Simulation summary

Cr₃HfN₆Ti₂ (#156), Mn_Cr defect (site 1 of 3), 1 in every 12 substituted by DFT-r2SCAN → density of states within about 0.4 eV of the Fermi level 0.270 states/eV per atom, spin polarisation near the Fermi level -6.79 %, net spin moment of the cell 33.39 μB, largest spin moment on one atom 3.968 μB
La3YSb4 (Cmmm), Zr substituting for Y, 1 in 4 by DFT-HSE06 → density of states within about 0.4 eV of the Fermi level 0.143 states/eV per atom
CrB-type AlZr, Ta_Zr defect, 1 in every 12 substituted by DFT-PBEsol → density of states within about 0.4 eV of the Fermi level 0.735 states/eV per atom
Ag₈IrPt₁₅Zr₈ (#119) by HSEsol → density of states within about 0.4 eV of the Fermi level 0.308 states/eV per atom
Al₃Ge₂Mg₃Zn (#157), Zn_Al⁰ defect, 27-atom host supercell by r²SCAN+SOC → density of states within about 0.4 eV of the Fermi level 0.247 states/eV per atom
Bi₃Ga₃Y₁₀ (#189) by r²SCAN+SOC → density of states within about 0.4 eV of the Fermi level 0.633 states/eV per atom
MgHf2C (R-3m) by DFT-PBEsol → density of states within about 0.4 eV of the Fermi level 0.455 states/eV per atom
Ge₅SY₈ (#82) by DFT (LDA) → density of states within about 0.4 eV of the Fermi level 0.680 states/eV per atom